DFT results

With GGA-PBEsol, we obtain for Sc2Zn (space group I4/mmm) (remark: without LO-TO splitting) a highest Γ-point phonon frequency of 187 cm^-1.

Calculations on As substituting for Sn in RuAgSn4 (space group Fmmm) (1 in 16) with r²SCAN+SOC yield a DOS near EF (about ±0.4 eV) of 0.330 states/eV per atom.

With r²SCAN, we obtain for the (111) surface of Ni6In2C (space group Fm-3m) (17.3 Å film) a specific surface energy of 1.43 J/m2.

Calculations on a neutral C interstitial in HfZrCS (space group P-6m2) (32-atom cell) with optB88-vdW yield a DOS near EF (about ±0.4 eV) of 0.262 states/eV per atom.